Simulation summary

N at a subsurface interstitial site of Mo(110), 6 N adatoms per cell (10.7 nm⁻²), the most weakly bound one moved to its preferred site between 2.15 and 4.3 Å deep while the rest remain adsorbed / rev-vdW-DF2 (remark: a whole plane shifted sideways, so it may depend on the slab's size) / perpendicular height of nitrogen measured from the outermost atoms of the clean surface -3.17 Å / nearest-neighbor N–Mo distance 1.99 Å / distance from N to its nearest N neighbor in the adlayer 4.69 Å / q_Bader(N) -1.44 e
subsurface interstitial N under the Rh(111) surface, 1.8 N atoms/nm², most stable site up to 2.15 Å deep / rev-vdW-DF2 / perpendicular height of nitrogen measured from the outermost atoms of the clean surface -0.36 Å / nearest-neighbor N–Rh distance 1.87 Å / q_Bader(N) -0.74 e
transition state for diffusion of N into the Al-terminated θ-CuAl2(001) surface, N coverage 1.4 atoms/nm², between the most stable surface site and the most stable subsurface site up to 2.15 Å deep / rev-vdW-DF2 / perpendicular height of nitrogen measured from the outermost atoms of the clean surface -0.80 Å / nearest-neighbor N–Al distance 1.84 Å / nearest-neighbor N–Cu distance 2.15 Å / q_Bader(N) -2.20 e
N at a subsurface interstitial site of Si-terminated ZrSi2(021), axes c < a < b, 1.6 N atoms/nm², most stable site up to 2.58 Å deep / rev-vdW-DF2 (remark: a host atom moved far off its site) / perpendicular height of nitrogen measured from the outermost atoms of the clean surface -0.62 Å / nearest-neighbor N–Si distance 1.80 Å / q_Bader(N) -2.04 e